Relaxed structures from a DFT study of interstitial O near the interface of SiO2 on the polar faces of 4H-SiC

They can include metastable forms and reference structures, such as a clean host or a free molecule. Learned potentials proposed many of the starting structures, and made any amorphous part.

A periodic cell (C182H16O127Si240, charge -2), relaxed in HSE06:
565
Lattice="10.6704 11.089 0 -11.524 11.089 0 -0.8096 0.6209 25.9901" pbc="T T T"
C 4.051 4.638 0.516
C 3.163 7.635 0.632
C 2.735 18.676 0.644
C 0.97 5.303 0.732
C -4.933 6.817 0.664
C 6.146 6.866 0.709
C -2.824 9.033 0.718
C 8.265 9.037 0.708
C -3.561 12.133 0.75
C 7.535 12.14 0.746
C -6.592 12.717 0.655
C 4.501 12.755 0.66
C 1.888 2.375 0.767
C -1.082 3.054 0.802
C -1.908 6.067 0.814
C 0.183 8.295 0.816
C -5.792 9.799 0.785
C 5.301 9.828 0.796
C -8.777 10.539 0.769
C 2.321 10.578 0.773
C -0.669 11.207 0.787
C 10.424 11.201 0.776
C 1.462 13.475 0.805
C -1.512 14.142 0.814
C -4.497 14.979 0.789
C 6.598 14.987 0.794
C 3.599 15.714 0.764
C 0.538 16.387 0.762
C -2.344 17.161 0.811
C -0.246 19.373 0.816
Si 2.747 5.86 1.18
Si -7.899 13.984 1.241
Si 2.347 16.891 1.234
Si -3.256 7.305 1.341
Si -6.218 8.046 1.308
Si 4.87 8.097 1.339
Si 1.894 8.835 1.35
Si -4.068 10.32 1.283
Si 7.03 10.336 1.284
Si 3.2 14.044 1.29
Si -5.794 16.22 1.3
Si 5.242 16.187 1.302
Si 0.607 3.578 1.392
Si -2.374 4.323 1.397
Si -0.227 6.588 1.444
Si -1.119 9.503 1.389
Si -7.062 11.027 1.365
Si 4.037 11.074 1.366
Si -10.06 11.739 1.382
Si 1.038 11.766 1.404
Si -4.93 13.262 1.36
Si 6.161 13.28 1.357
Si 0.185 14.67 1.412
Si -2.788 15.411 1.399
Si -3.675 18.414 1.35
Si 1.477 19.88 1.351
Si -1.544 20.586 1.382
Si -1.891 12.455 1.516
Si 9.205 12.456 1.508
Si -0.652 17.667 1.453
C 2.749 5.845 3.13
C -3.224 7.315 3.231
C -6.218 8.058 3.206
C 4.874 8.074 3.222
C 1.903 8.809 3.238
C -4.067 10.309 3.199
C 7.032 10.315 3.201
C -7.063 11.03 3.244
C -4.933 13.238 3.244
C 6.166 13.243 3.247
C -7.905 13.985 3.167
C 3.184 13.961 3.229
C -5.801 16.201 3.2
C 5.319 16.204 3.233
C 2.294 16.947 3.197
C -3.655 18.41 3.235
C 1.474 19.888 3.242
C 0.621 3.608 3.269
C -2.36 4.357 3.272
C -0.222 6.572 3.296
C -1.1 9.521 3.269
C 4.034 11.04 3.251
C -10.055 11.754 3.263
C 1.039 11.753 3.283
C -1.924 12.475 3.348
C 9.176 12.478 3.341
C 0.188 14.697 3.289
C -2.793 15.447 3.271
C -0.658 17.663 3.306
C -1.528 20.61 3.264
Si 2.34 4.126 3.823
Si 4.445 6.344 3.825
Si -4.511 8.562 3.83
Si 6.588 8.575 3.836
Si -6.217 14.475 3.845
Si 1.917 15.214 3.848
Si 4.016 17.417 3.832
Si 0.211 1.894 3.922
Si -0.655 4.843 3.894
Si -3.665 5.593 3.867
Si 1.495 7.075 3.853
Si -1.523 7.802 3.887
Si -7.489 9.293 3.858
Si 3.605 9.314 3.866
Si 0.614 10.027 3.888
Si -2.376 10.748 3.905
Si 8.724 10.752 3.902
Si -5.356 11.513 3.864
Si 5.74 11.525 3.866
Si -8.339 12.262 3.856
Si 2.756 12.266 3.886
Si -0.216 12.984 3.934
Si -3.228 13.722 3.895
Si 7.867 13.725 3.893
Si 4.876 14.482 3.857
Si -1.08 15.933 3.902
Si -4.09 16.685 3.856
Si 1.062 18.161 3.881
Si -1.948 18.893 3.891
Si 0.192 21.111 3.88
C 2.344 4.125 5.734
C 4.451 6.343 5.728
C 1.492 7.073 5.748
C -4.509 8.563 5.733
C 6.586 8.566 5.736
C -6.213 14.469 5.745
C -4.086 16.685 5.747
C 4.025 17.433 5.74
C 0.201 1.897 5.796
C -0.653 4.848 5.772
C -3.648 5.597 5.759
C -1.515 7.806 5.771
C -7.491 9.3 5.757
C 3.605 9.303 5.761
C 0.617 10.025 5.781
C -2.377 10.752 5.784
C 8.722 10.755 5.782
C -5.357 11.504 5.755
C 5.74 11.506 5.759
C -8.341 12.26 5.759
C 2.753 12.25 5.783
C -0.229 12.983 5.806
C -3.231 13.72 5.774
C 7.87 13.722 5.774
C 4.887 14.468 5.759
C 1.911 15.212 5.756
C -1.086 15.939 5.779
C 1.055 18.17 5.771
C -1.946 18.899 5.773
C 0.192 21.12 5.775
Si 0.64 3.628 6.38
Si -2.37 4.362 6.376
Si 2.761 5.844 6.382
Si -0.218 6.578 6.37
Si -3.234 7.326 6.364
Si -6.213 8.063 6.37
Si 4.882 8.067 6.369
Si 1.906 8.797 6.39
Si -1.09 9.528 6.4
Si -4.085 10.273 6.395
Si 7.012 10.279 6.395
Si -7.062 11.021 6.387
Si 4.035 11.023 6.396
Si -10.043 11.757 6.402
Si 1.052 11.752 6.412
Si -1.947 12.481 6.388
Si 9.15 12.485 6.385
Si -4.941 13.224 6.377
Si 6.157 13.228 6.38
Si -7.912 13.979 6.386
Si 3.185 13.978 6.392
Si 0.211 14.716 6.386
Si -2.799 15.45 6.374
Si -5.797 16.2 6.359
Si 5.304 16.2 6.362
Si 2.333 16.934 6.386
Si -0.649 17.67 6.376
Si -3.664 18.418 6.361
Si 1.478 19.889 6.391
Si -1.516 20.621 6.398
C -0.213 6.582 8.245
C -3.236 7.335 8.239
C -2.797 15.446 8.25
C -5.8 16.201 8.241
C 5.301 16.202 8.243
C -0.645 17.672 8.247
C -3.665 18.422 8.235
C 0.645 3.628 8.258
C -2.365 4.356 8.252
C 2.758 5.841 8.279
C -6.21 8.067 8.263
C 4.885 8.063 8.264
C -9.191 8.803 8.278
C 1.906 8.796 8.279
C -1.088 9.534 8.284
C -4.085 10.279 8.286
C 7.014 10.28 8.286
C -7.064 11.021 8.284
C 4.036 11.017 8.289
C -10.045 11.76 8.291
C 1.049 11.756 8.297
C -1.95 12.478 8.258
C 9.151 12.48 8.257
C -4.945 13.214 8.259
C 6.156 13.214 8.26
C -7.911 13.974 8.284
C 3.187 13.971 8.287
C 0.214 14.715 8.259
C 2.331 16.932 8.28
C -1.513 20.625 8.281
Si -1.057 3.106 8.85
Si -1.936 6.115 8.825
Si -1.485 14.192 8.848
Si -4.534 14.945 8.834
Si 6.564 14.947 8.836
Si -2.364 17.204 8.823
Si 1.051 5.347 8.91
Si -4.935 6.831 8.889
Si -7.908 7.569 8.909
Si 3.188 7.566 8.915
Si 0.196 8.3 8.902
Si -2.803 9.045 8.905
Si -5.79 9.784 8.921
Si 5.309 9.783 8.921
Si -8.765 10.524 8.916
Si 2.332 10.521 8.915
Si -11.761 11.267 8.907
Si -0.667 11.264 8.91
Si -3.651 12.005 8.916
Si 7.448 12.008 8.916
Si -6.642 12.739 8.939
Si 4.458 12.739 8.938
Si -9.615 13.49 8.924
Si 1.482 13.489 8.922
Si -7.492 15.697 8.916
Si 3.609 15.696 8.913
Si 0.623 16.435 8.904
Si -5.361 17.92 8.886
Si -0.228 19.391 8.898
Si -3.228 20.135 8.9
C -1.043 3.093 10.708
C -1.936 6.12 10.67
C -1.473 14.178 10.705
C -4.543 14.935 10.682
C 6.556 14.935 10.683
C -2.365 17.208 10.668
C 1.051 5.342 10.818
C -4.934 6.831 10.781
C -7.905 7.573 10.805
C 3.192 7.567 10.819
C 0.193 8.294 10.79
C -2.804 9.044 10.797
C -5.789 9.786 10.822
C 5.311 9.781 10.822
C -8.769 10.526 10.803
C 2.329 10.521 10.799
C -11.764 11.274 10.796
C -0.671 11.271 10.797
C -3.647 12.011 10.823
C 7.452 12.012 10.824
C -9.616 13.499 10.828
C 1.48 13.496 10.818
C -7.487 15.697 10.821
C 3.614 15.695 10.809
C 0.621 16.431 10.802
C -5.359 17.918 10.781
C -0.233 19.384 10.786
C -3.228 20.133 10.792
C -6.644 12.739 10.867
C 4.457 12.734 10.858
Si -2.367 4.354 11.094
Si -2.792 15.44 11.086
Si -5.327 5.092 11.391
Si -0.261 6.56 11.398
Si -3.219 7.295 11.39
Si -9.199 8.798 11.414
Si 1.895 8.8 11.418
Si -1.087 9.541 11.397
Si -4.078 10.28 11.44
Si 7.021 10.28 11.434
Si -10.052 11.765 11.407
Si 1.045 11.763 11.401
Si 0.178 14.711 11.445
Si -5.753 16.181 11.385
Si 2.338 16.934 11.423
Si -0.685 17.648 11.387
Si -3.642 18.387 11.383
Si -1.509 20.631 11.39
Si -1.511 1.426 11.454
Si 0.602 3.622 11.458
Si 2.763 5.843 11.451
Si -6.2 8.061 11.46
Si 4.901 8.06 11.46
Si -7.074 10.998 11.482
Si 4.022 10.998 11.475
Si -1.938 12.511 11.456
Si -4.918 13.252 11.45
Si 6.177 13.255 11.455
Si -7.923 13.989 11.5
Si 3.178 13.984 11.485
C -2.362 4.337 12.814
C -2.784 15.423 12.808
C 1.049 11.763 13.25
C -5.283 5.081 13.261
C -0.288 6.528 13.295
C -3.201 7.263 13.279
C -9.22 8.793 13.287
C 1.876 8.796 13.292
C -1.084 9.553 13.264
C -4.079 10.278 13.324
C 7.021 10.278 13.319
C -10.048 11.766 13.263
C -5.705 16.17 13.263
C 2.355 16.949 13.295
C -0.714 17.619 13.284
C -3.623 18.356 13.275
C -1.507 20.645 13.257
C -1.515 1.451 13.424
C 0.564 3.625 13.407
C 2.784 5.859 13.355
C -6.187 8.056 13.389
C 4.92 8.054 13.399
C -7.077 10.981 13.406
C 4.02 10.977 13.394
C -1.94 12.537 13.429
C -4.902 13.266 13.381
C 6.189 13.268 13.382
C 3.159 13.996 13.417
C 0.144 14.719 13.388
C -7.941 14.01 13.462
Si -0.913 4.787 13.848
Si -3.469 5.428 13.809
Si -1.51 7.809 13.845
Si -1.323 15.877 13.83
Si -3.881 16.522 13.785
Si -1.926 18.9 13.836
Si -2.749 2.883 13.876
Si -6.559 6.291 13.914
Si 4.556 6.299 13.914
Si 1.416 7.071 13.889
Si -4.446 8.518 13.95
Si -10.479 10.042 13.879
Si 0.612 10.05 13.881
Si -2.37 10.767 13.94
Si 8.729 10.775 13.919
Si -3.161 13.967 13.871
Si 1.002 18.145 13.868
Si 0.221 1.873 13.99
Si 2.245 4.196 14.038
Si 6.665 8.526 13.951
Si -7.543 9.21 14.034
Si 3.556 9.217 14.027
Si -5.351 11.516 13.967
Si 5.742 11.521 13.955
Si -8.364 12.234 13.963
Si 2.732 12.236 13.952
Si -0.194 12.969 13.982
Si -6.173 14.504 13.957
Si 4.905 14.512 13.978
Si 1.854 15.281 13.979
C -2.378 4.398 15.133
C -2.797 15.496 15.122
H 1.261 7.139 15.337
H 0.856 18.196 15.317
O -6.422 6.158 15.518
O 4.798 6.168 15.543
O -1.571 7.93 15.473
O -10.435 10.214 15.524
O 0.656 10.226 15.523
O 8.738 10.509 15.549
O -1.984 19.03 15.467
O 0.423 1.657 15.65
O -4.134 8.562 15.574
O 6.995 8.559 15.582
O 3.335 8.933 15.645
O -2.375 10.482 15.564
O -5.445 11.539 15.586
O 5.639 11.498 15.57
O -8.579 12.116 15.594
O 2.527 12.096 15.582
O 0.029 12.779 15.616
O -6.009 14.726 15.587
O 4.99 14.723 15.579
O 1.714 15.576 15.577
O 2.002 4.485 15.656
O -7.783 8.961 15.652
Si -2.641 8.969 16.125
Si -3.034 20.091 16.114
H -2.449 4.463 16.214
Si -10.005 11.631 16.218
Si 1.078 11.659 16.2
H -2.805 15.531 16.206
Si -6.335 16.012 16.512
Si 4.916 16.089 16.547
Si 2.106 16.244 17
H -0.685 1.82 17.132
Si 2.401 5.141 17.091
O 2.437 6.755 17.084
Si -8.028 8.251 17.111
Si 3.071 8.25 17.105
Si 5.818 11.834 17.123
O 1.981 17.862 17.079
Si -5.283 11.836 17.151
O -4.481 5.413 17.29
O -3.999 12.802 17.327
O 7.099 12.786 17.281
O -7.638 15.68 17.404
O 3.568 15.784 17.462
O -5.243 16.372 17.643
O -2.412 8.888 17.694
O -6.59 12.613 17.729
O 4.528 12.611 17.715
O -2.775 20.044 17.683
O -6.579 8.202 17.8
O 4.514 8.187 17.816
O -9.891 11.495 17.82
O 1.194 11.511 17.81
O -5.069 10.417 17.897
O 6.036 10.401 17.863
O -1.043 1.609 18.002
O 2.066 9.111 18.038
O -1.504 12.581 18.023
O 1.055 15.564 18.041
O -9.009 9.118 18.08
O 1.511 4.595 18.323
Si -2.908 13.247 18.419
Si 8.17 13.229 18.402
H -0.731 12.899 18.497
O -2.774 14.873 18.474
O -2.495 3.74 18.58
Si -5.566 9.078 18.676
Si 5.565 9.071 18.651
O -2.565 17.583 18.686
O -2.275 6.448 18.802
Si 1.471 10.33 18.919
Si -3.132 19.086 18.927
Si -2.783 7.962 18.963
Si -9.625 10.334 18.951
O -4.744 19.165 19.038
Si -6.955 13.338 19.133
Si 4.149 13.338 19.108
O -4.368 8.131 19.157
O 2.564 13.65 19.168
Si -5.622 16.15 19.243
O -8.515 13.723 19.264
O -6.037 14.608 19.429
Si 1.444 14.775 19.387
Si -2.531 5.034 19.539
O 5.029 14.613 19.475
Si -2.798 16.168 19.451
O 0.065 10.044 19.649
Si 1.892 3.724 19.65
H -6.652 17.065 19.723
O -0.357 21.108 19.685
O 7.734 12.477 19.774
O -3.425 12.666 19.844
H -6.18 6.003 19.896
O -6.312 9.57 20.008
O 4.868 9.553 20.014
O 0.095 14.072 19.99
O 2.511 10.656 20.139
O -4.265 16.318 20.113
O 0.56 2.994 20.197
O -2.049 8.598 20.247
O -8.612 10.721 20.18
O 4.526 12.251 20.238
O -6.556 12.276 20.268
O -2.472 19.681 20.259
Si 5.233 15.934 20.381
O -3.852 5.126 20.453
O 1.963 15.868 20.463
O -1.297 4.835 20.588
O -1.687 15.935 20.595
Si -7.059 10.809 20.686
Si 4.056 10.781 20.66
Si -1.023 9.697 20.794
Si -1.435 20.772 20.841
O 2.432 4.686 20.869
Si -0.847 14.684 21.191
Si -0.517 3.603 21.26
O -1.87 10.997 21.261
O 9.235 10.961 21.343
Si 8.24 12.243 21.282
Si -2.831 12.301 21.295
O 0.579 17.828 21.612
O -1.552 2.453 21.705
O -1.859 13.548 21.706
O 1.044 6.725 21.757
Si 1.332 16.415 21.841
O 4.743 15.583 21.901
O -0.259 9.037 22.063
O -0.688 20.088 22.108
Si 1.638 5.269 22.166
O 4.499 10.739 22.218
O -6.557 10.753 22.23
O 6.914 12.054 22.219
O -4.128 12.092 22.257
O 0.192 15.309 22.287
O 0.403 4.233 22.466
Si -0.221 18.68 22.73
Si 0.186 7.661 22.759
O 2.535 16.673 22.867
Si -5.445 11.588 23.084
Si 5.604 11.579 23.078
O -1.121 6.805 23.226
Si 4.006 16.09 23.232
O -1.525 17.822 23.202
O 2.511 5.536 23.506
O -6.26 12.739 23.841
O 4.788 12.72 23.851
O -5.68 6.043 23.99
O 1.14 7.968 24.037
O 0.78 18.858 23.989
O -2.251 4.46 24.125
O -2.683 15.548 24.135
O -7.514 14.782 24.236
O -1.327 2.035 24.336
O -7.15 8.08 24.271
O 3.923 8.196 24.28
O -4.405 8.306 24.297
O -4.922 10.707 24.318
O 6.143 10.674 24.294
O -1.759 13.134 24.34
O 3.703 14.912 24.259
O -6.475 17.082 24.326
O -4.869 19.351 24.301
O -8.759 10.001 24.352
O 2.396 10.157 24.359
O -2.376 10.403 24.365
O -11.096 11.233 24.357
O 0.017 11.282 24.355
O -8.849 12.57 24.363
O 2.209 12.734 24.385
O -2.831 21.482 24.355
Si -1.503 5.882 24.489
Si -1.916 16.959 24.505
Si 3.643 5.185 24.616
Si -5.731 7.458 24.775
Si 5.3 7.519 24.834
Si -8.644 8.44 24.778
Si 2.433 8.598 24.774
Si 7.292 9.695 24.845
Si -7.45 13.286 24.761
Si 3.648 13.407 24.765
Si -3.781 9.71 24.857
Si -9.587 11.246 24.916
Si 1.52 11.376 24.923
Si -1.449 11.646 24.917
Si 9.635 11.629 24.905
Si -2.291 3.123 25.07
Si -2.717 14.214 25.084
O -0.094 5.678 25.309
O -0.523 16.753 25.333
O -2.545 6.76 25.37
O -4.064 13.232 25.368
O 7.035 13.227 25.358
O -2.964 17.858 25.366
H 0.998 3.002 25.662
H -0.65 8.873 25.713
H -6.628 10.436 25.682
H 4.463 10.466 25.695
H 0.599 14.126 25.7
H -5.275 15.587 25.685
H 5.788 15.609 25.69
H -1.077 19.941 25.712
